First-principles data

Within G0W0@r2SCAN + r2SCAN relaxation energies, vanadium incorporated on the aluminum sublattice in wurtzite aluminum nitride in P6_3mc (remark: less sure for a partly filled d or f shell; the host's gap may be too narrow; not converged with the cell's size; not checked against measurements) is found to have a transition level above valence band (+2/+1) of 1.91 eV.
Within dielectric-dependent range-separated hybrid r2SCAN, Fe adsorbed on a freestanding phosphorene monolayer (remark: the same atoms are lower as another defect; such values missed their lab check) is found to have a transition level above valence band (+1/0) of 0.95 eV, a transition level below conduction band (+1/0) of 1.21 eV and a transition level relative to the vacuum level (+1/0) of -4.81 eV.
Within HSE06, a single O atom adsorbed on free-standing puckered GeSe monolayer (remark: the same atoms are lower as another defect; an unsure charge correction; such values missed their lab check) is found to have a transition level above valence band (+2/0) of -0.25 eV, a transition level below conduction band (+2/0) of 2.16 eV, a transition level relative to the vacuum level (+2/0) of -5.37 eV, a transition level above valence band (0/-2) of 1.32 eV, a transition level below conduction band (0/-2) of 0.59 eV and a transition level relative to the vacuum level (0/-2) of -3.79 eV.
interstitial In in Si-rich a-SiN:H (13 at.% H) (mean over cells' lowest sites) was studied in DD-PBE0 on r2SCAN geometries (remark: not checked against measurements; the glass is a bond-switching model; a charge between them is left out, as it didn't stay on the guest), where its transition level above valence band (+3/+1) equals 0.36 eV.
Within HSE06, Mn on W's site in free-standing monolayer 2H-WS2 (remark: such values missed their lab check) is found to have a transition level above valence band (+1/0) of 0.49 eV, a transition level below conduction band (+1/0) of 1.88 eV, a transition level relative to the vacuum level (+1/0) of -5.63 eV, a transition level above valence band (0/-1) of 1.59 eV, a transition level below conduction band (0/-1) of 0.77 eV and a transition level relative to the vacuum level (0/-1) of -4.52 eV.
one Sb atom dissolved in the fluorosilicate dielectric (SiOF) with 7% F (mean over cells' lowest sites) was studied in HSE06 on r2SCAN geometries (remark: not checked against measurements; the glass is a bond-switching model), where its transition level above valence band (+3/+2) equals 1.19 eV, its transition level above valence band (+2/+1) equals 2.22 eV, its transition level above valence band (+1/0) equals 3.75 eV and its transition level above valence band (0/-1) equals 6.37 eV.
Within DD-RSH-CAM, a Ti_i center in cubic indium arsenide in F-43m (remark: a lower state may be missing; spin-orbit coupling matters here, and is left out; less sure for a partly filled d or f shell; a charge may not be stable; this method missed its lab check) is found to have a transition level above valence band (+3/+2) of 0.11 eV and a transition level below conduction band (+3/+2) of 0.43 eV.
A Si_i center in zinc-blende indium phosphide in F-43m was studied in HSE06 (remark: a lower state may be missing; a charge may not be stable; the guest may have taken a host atom's site; this method missed its lab check), where its transition level above valence band (+4/+2) equals 0.02 eV and its transition level below conduction band (+4/+2) equals 1.40 eV.